First-principles data

Task: estimate the r²SCAN result for a Zn atom (neighbours O at 1.95, 1.95, 1.98 and 2.00 Å; nearest metal Zn at 2.93 Å; 4.25 Å from the defect) at an O vacancy (charge +1; the missing O was bonded to 2 Ga and 2 Zn; nearest metals Ga at 1.6 Å, Zn at 1.9 Å, Zn at 2.4 Å, Ga at 2.4 Å and Zn at 3.5 Å) in amorphous InGaZnO4 (remark: not checked against measurements; a learned potential made the glass; the isotropic part lacks core polarization; this form is never the stable one in HSE06).
Answer: isotropic ⁶⁷Zn hyperfine coupling constant 10.3 MHz, ⁶⁷Zn hyperfine principal value (smallest in magnitude) 8.9 MHz, intermediate-magnitude principal component of the zinc-67 hyperfine interaction 9.6 MHz and ⁶⁷Zn hyperfine tensor eigenvalue of greatest magnitude 12.4 MHz

Q: What does r²SCAN give for a Zn atom (neighbours O at 1.84, 1.92 and 1.95 Å; nearest metal In at 2.89 Å; 2.16 Å from the defect) at an O vacancy (charge +1; the missing O was bonded to 1 In, 1 Ga and 2 Zn; nearest metals Ga at 1.7 Å, Zn at 2.2 Å, In at 2.4 Å, Zn at 2.9 Å and Ga at 3.2 Å) in amorphous In-Ga-Zn-O (In:Ga:Zn = 1:1:2) (remark: not checked against measurements; a learned potential made the glass; the isotropic part lacks core polarization; this form is never the stable one in HSE06)?
A: The isotropic ⁶⁷Zn hyperfine coupling constant is 25.7 MHz, the ⁶⁷Zn hyperfine principal value (smallest in magnitude) is 19.8 MHz, the intermediate-magnitude principal component of the zinc-67 hyperfine interaction is 21.8 MHz and the ⁶⁷Zn hyperfine tensor eigenvalue of greatest magnitude is 35.6 MHz.